Computed values

formula & space group & functional & remark & magnetic moment [μB/atom] \\
\hline
NaCuMn2O6 & R3 & r2SCAN+U & the magnetic order is undecided & 0.40 \\
hexagonal Ti2InB2 & P63/mmc & DFT-r2SCAN & - & 0.00 \\